Simulation summary

## Hf2CrRh(1 1 0) slab in P4/mmm, tetragonal, 6.8 Å film
r²SCAN results
surface energy γ: 1.90 J/m2

## Rb2Co2NiS4 in Fmmm, (110) surface, 4.9 Å film
PBEsol results
surface energy γ: 0.79 J/m2

## GaAl3BAs5(11-20) slab in R3m, rhombohedral, 3.9 Å film
HSE06 results
surface energy γ: 0.50 J/m2

## In2Ga2AsSb3(11-20) slab in P3m1, trigonal, 6.6 Å film
PBEsol results
surface energy γ: 0.39 J/m2